DFT results

Q: What does TASK give for Lu2CCl2 (R-3m) (at 2 GPa) (remark: doubtful)?
A: The directionally averaged hole effective mass (harmonic mean) is 1.046 mₑ.

Q: What does rev-vdW-DF2 give for Hf2PtSe6 (R-3)?
A: The directionally averaged hole effective mass (harmonic mean) is 0.308 mₑ.

Q: What does GGA-PBEsol give for PbZnS2O8 (P-3) (on the lattice of BaZnS2O8) (remark: doubtful)?
A: The directionally averaged hole effective mass (harmonic mean) is 2.299 mₑ.

Task: estimate the DFT-LDA result for NaTlIn2ICl3 (Pm).
Answer: directionally averaged hole effective mass (harmonic mean) 1.919 mₑ